Computed values

Q: What does DFT (PBEsol) give for half-Heusler LiInSn [F-43m, #216]?
A: The crystallographic density Dx is 5.35 g/cm^3 and the Fermi-level density of states is 0.05 per eV per atom.

Q: What does r2SCAN+rVV10 give for CsMnF4 [P4/mbm]?
A: The crystallographic density Dx is 4.42 g/cm^3, the ΔE vs. competing phases is 7 meV per atom and the cohesion energy is 4.35 eV atom⁻¹.

In experiments on CuS (P63/mmc), the density is 4.6 g/cm³ (288 to 298 K) and the cohesive energy is 668 kJ/mol, or 3.46 eV per atom (heats of formation).
Task: estimate the DFT (PBE) result for cubic CuS [Pa-3, #205].
Answer: crystallographic density Dx 4.90 g/cm^3, ΔE vs. competing phases 115 meV per atom and cohesion energy 3.38 eV atom⁻¹

Q: What does r2SCAN meta-GGA give for orthorhombic RbAg3O2 [Cmme, #67]?
A: The crystallographic density Dx is 5.17 g/cm^3, the ΔE vs. competing phases is 48 meV per atom and the cohesion energy is 2.97 eV atom⁻¹.

Task: estimate the r2SCAN+rVV10 result for scheelite-type LiBiMo2O8 [I-4, #82].
Answer: crystallographic density Dx 5.92 g/cm^3, ΔE vs. competing phases -1 meV per atom and cohesion energy 5.31 eV atom⁻¹

Q: What does DFT (PBE) give for pseudobrookite Ga2TiO5?
A: The crystallographic density Dx is 4.82 g/cm^3, the ΔE vs. competing phases is 39 meV per atom and the cohesion energy is 5.51 eV atom⁻¹.

Task: estimate the r2SCAN meta-GGA result for orthorhombic Ti5As6 [Cmc2_1, #36].
Answer: crystallographic density Dx 5.62 g/cm^3, ΔE vs. competing phases 32 meV per atom, cohesion energy 4.63 eV atom⁻¹ and Fermi-level density of states 0.58 per eV per atom

Q: What does r2SCAN+U give for BaNi2TeO8 [P1]?
A: The crystallographic density Dx is 4.94 g/cm^3 and the ΔE vs. competing phases is 182 meV per atom.

Task: estimate the r2SCAN+U result for SrMnO2 [Pmmn].
Answer: crystallographic density Dx 5.09 g/cm^3

Task: estimate the r2SCAN+rVV10 result for CrBO3 [R-3c].
Answer: crystallographic density Dx 4.29 g/cm^3, ΔE vs. competing phases -40 meV per atom and cohesion energy 6.29 eV atom⁻¹

Task: estimate the r2SCAN meta-GGA result for U2Si [Pnma].
Answer: crystallographic density Dx 13.26 g/cm^3, cohesion energy 5.51 eV atom⁻¹ and Fermi-level density of states 1.43 per eV per atom

Q: What does r2SCAN meta-GGA give for monoclinic Nb3F14 [C2/m, #12]?
A: The crystallographic density Dx is 3.82 g/cm^3, the ΔE vs. competing phases is 1 meV per atom and the cohesion energy is 5.17 eV atom⁻¹.